Relaxed structures from a DFT study of the aqueous cleavage of the Si-O bond of SiF3-OSi(OH)3 (a cluster model of SiO2) by F⁻; 1 further explicit water

They can include metastable forms and fragments. Learned potentials proposed many of the starting structures.

The reactants' complex (4 F, 5 H, 5 O and 2 Si atoms, charge -1, singlet), relaxed in B3LYP-D4 in a continuum of water:
16
pbc="F F F"
O 1.01 1.769 0.071
Si -0.547 1.351 -0.025
O -1.227 0.884 1.378
O -1.359 2.622 -0.637
O -0.67 0.066 -1.077
Si -0.027 -1.19 -1.782
F 0.135 -2.441 -0.821
F 1.39 -0.904 -2.432
F -0.958 -1.679 -2.971
F 2.155 -0.342 0.635
O 0.379 -1.046 2.339
H 1.597 0.952 0.3
H -0.747 0.136 1.834
H -2.328 2.619 -0.626
H 0.073 -1.94 2.124
H 1.125 -0.855 1.691

The products' complex (4 F, 5 H, 5 O and 2 Si atoms, charge -1, singlet), relaxed in B3LYP-D4 in a continuum of water:
16
pbc="F F F"
O 0.1 1.621 0.759
Si 1.554 1.109 0.228
O 2.641 2.312 0.439
O 1.524 0.677 -1.348
O 2.1 -0.194 1.063
Si -1.702 -1.564 -0.559
F -2.574 -2.504 0.539
F -2.772 -1.932 -1.735
F -0.409 -2.546 -0.389
F -0.82 -0.638 -1.69
O -1.869 -0.197 0.381
H -0.666 1.007 0.633
H 2.447 3.187 0.071
H 0.737 0.164 -1.627
H -2.363 -0.336 1.204
H 2.073 -0.165 2.031

An intermediate (4 F, 5 H, 5 O and 2 Si atoms, charge -1, singlet), relaxed in B3LYP-D4 in a continuum of water:
16
pbc="F F F"
O -1.783 0.059 -1.176
Si -0.322 0.809 -1.095
O -0.316 2.216 -1.935
O 0.878 -0.033 -1.798
O -0.079 1.093 0.483
Si -0.063 0.439 1.993
F -1.471 0.134 2.767
F -0.003 1.955 2.722
F 1.367 0.061 2.693
F -0.121 -1.171 1.386
O 1.595 -2.249 -0.431
H -2.119 -0.195 -2.048
H -0.988 2.881 -1.722
H 1.166 -0.883 -1.375
H 1.013 -2.035 0.328
H 1.246 -3.079 -0.792

An intermediate (4 F, 5 H, 5 O and 2 Si atoms, charge -1, singlet), relaxed in B3LYP-D4 in a continuum of water:
16
pbc="F F F"
O 0.119 -1.812 1.703
Si -0.882 -0.754 0.948
O -2.184 -0.749 1.94
O -1.288 -1.277 -0.574
O -0.265 0.705 0.699
Si 1.103 1.272 -0.202
F 2.302 1.719 -1.31
F 1.804 -0.289 -0.14
F 1.969 1.806 1.125
F 0.345 2.756 -0.444
O 0.135 0.636 -1.835
H 1.032 -1.788 1.371
H -2.975 -0.263 1.664
H -1.529 -2.202 -0.733
H 0.734 0.401 -2.563
H -0.421 -0.161 -1.648
